When a neutral missing magnesium atom (v_Mg) in MgPb3S3Se [P1] (32 atoms/cell) is calculated with DFT-PBEsol, the calculated largest E_g near the Fermi energy is 0.802 eV and the calculated energy gap between occupied and unoccupied states is 0.000 eV.

When the (100) surface of In3B2PAs4 [Imm2] (3.8 Å film) is calculated with DFT-HSE06, the calculated electronic band gap is 0.84 eV.

When CoGa2(100) surface [I4/mmm] (7.9 Å thick film) is calculated with DFT-HSE06, the N(E) within ~0.2 eV of E_F is 0.487 states/eV per atom.

We ran WC on InGaAl4N2P4 [Cm] (remark: doubtful: it includes the strain energy of another functional's geometry) and found that its ΔE_mix vs. Imm2 InAl2NP2 and Imm2 GaAl2NP2 is -0.393 meV per atom.

We ran DFT (LDA) on O8Ti3W [Immm] and found that its N(E) within ~0.4 eV of E_F is 0.543 states/eV per atom and its max. atomic spin moment m_s is 0.000 μB.

When N2OTi2 [Cmc21] is calculated with DFT-HSE06, the calculated direct gap E_g,dir is 3.347 eV.

When the (010) surface of W2CoNi [C2/m] (4.2 Å film) is calculated with DFT-PBEsol, the work function φ is 4.20 eV.

We ran optB88-vdW on a substitutional germanium impurity at the aluminum site (Ge_Al) (site 2 of 2) in Al3NiTi12 [P4/mmm] (site fraction 1/6) (remark: doubtful: it includes the strain energy of another functional's geometry) and found that its ΔE_sub is -0.55 eV.

When a substitutional selenium impurity at the bromine site (Se_Br) (next to 2 Be) in BeBr3Cs [Cmc21] (site fraction 1/18) is calculated with DFT-PBEsol, the ΔE_sub is 2.22 eV.

When In2N6Sc3Y [P3m1] is calculated with DFT-HSE06, the calculated largest E_g near the Fermi energy is 1.538 eV and the calculated energy gap between occupied and unoccupied states is 1.538 eV.

We ran DFT-HSE06 on Li2O(001) surface [P42/mnm] (4.6 Å thick film) and found that its valence band maximum below the vacuum level is 5.61 eV.

We ran PBEsol+D3(BJ) on In substituting for Zn (site 4 of 4) in Mg4Zn4S5Se3 [P3m1] (1 in 12) (remark: doubtful) and found that its net spin magnetic moment per cell is 0.038 μB and its max. atomic spin moment m_s is 0.006 μB.

We ran DFT (LDA) on a sheet of AsCaClZn [R-3m] (2 layers thick) and found that its valence band maximum below the vacuum level is 4.98 eV.

We ran mBEEF on Cu2Nb(11-20) surface [P6/mmm] (8.5 Å thick film) (remark: doubtful: it includes the strain energy of another functional's geometry) and found that its γ_surf is 2.19 J/m².

When Ta7WC4 [Pm] is calculated with DFT-r2SCAN, the lattice constant a is 5.374 angstrom, the cell parameter along the b axis is 3.104 angstrom and the lattice parameter c is 9.792 angstrom.

We ran DFT (LDA) on a substitutional sulfur impurity at the bromine site (S_Br) in BrCl2Cs3 [P-3m1] (site fraction 1/4) and found that its net spin magnetic moment per cell is 1.001 μB and its max. atomic spin moment m_s is 0.490 μB.

We ran rVV10 on a neutral missing sulfur atom (Va_S) (next to 2 Mo and 1 V) in Mo3S4Te4V [Imm2] (24-atom cell, chemical potentials of the pure elements) (remark: doubtful: it relaxed to a cell whose proportions differ from the given one's by over 8%) and found that its E_f is 2.65 eV.

We ran PET-OMat-S (machine-learned potential) on As5Cd6K3PRb3 [P31m] and found that its atomic volume is 32.2 Å³/atom.

We ran PET-MAD-S 1.6+D3(BJ) (machine-learned potential) on CaI6Sr2 [C2/m] and found that its atomic volume is 43.3 Å³/atom.

We ran MS1 on a neutral Cl vacancy in Ca2NCl [P63/mmc] (32-atom cell, from the pure elements) (remark: doubtful: it includes the strain energy of another functional's geometry) and found that its E_f is 4.51 eV.

We ran PET-OMat-S (machine-learned potential) on Bi4CsPt2Rb3 [Amm2] and found that its bulk modulus K is 14 GPa.

We ran DFT-r2SCAN on a substitutional hafnium impurity at the bismuth site (Hf_Bi) in BiGaO3 [Pcca] (site fraction 1/8) (remark: doubtful) and found that its ΔE_sub is -4.58 eV.

When LiAgCu4Ga2S8 [Amm2] is calculated with PET-OMat-S (machine-learned potential), the formation energy per atom is -0.44 eV/atom.

We ran DFT-r2SCAN on LaMgPdSi2(100) surface [I-4m2] (12.5 Å thick film) and found that its average nearest-neighbor distance is 2.604 angstrom, its slab thickness between the outermost nuclei is 11.10 angstrom and its shortest interatomic contact is 2.348 angstrom.